When Pt2Cu3Ag3 (space group Fmmm) is calculated with r²SCAN, the computed bandgap energy is 0.00 eV.
When polar orthorhombic ZrO$_2$ (+1.2% shear strain between [001] and [010]) is calculated with rigid-ion Morse (force field), the strain energy is 0.725 meV atom⁻¹ and the tangential stress is 1.707 GPa.
When Mo$_3$Ti (space group Fm-3m) is calculated with WC, the average DOS within approximately ±0.2 eV of the Fermi level is 0.801 states/eV per atom and the average Fermi velocity is 5.604 10⁵ m/s.
We ran PBEsol on L10 VIr (space group P4/mmm) (+5.4% shear strain between [110] and [001]) and found that its min. optical phonon freq. at Γ (imag. as negative) is 157.4 cm⁻¹.
We ran HISS on Zr$_2$VS$_3$Se$_3$ (space group P3m1) and found that its largest atomic spin magnetic moment is 1.489 Bohr magnetons.
We ran optB88-vdW on Cd$_2$AsI (space group I-42d) (at 2 GPa) and found that its volume is 33.2 Å³ per atom.
In the lab, C (diamond, Fd-3m) at ambient pressure shows a highest zone-centre phonon of 1332 cm⁻¹ (single crystal, T2g, Raman). We ran rev-vdW-DF2 on 3R graphite (C) (at 1 GPa) (remark: without LO-TO splitting) and found that its highest optical phonon frequency at Γ is 1561 cm⁻¹.
We ran HISS on Al$_2$Ga$_4$N$_3$P$_3$ (space group P3m1) and found that its volume is 15.0 Å³ per atom.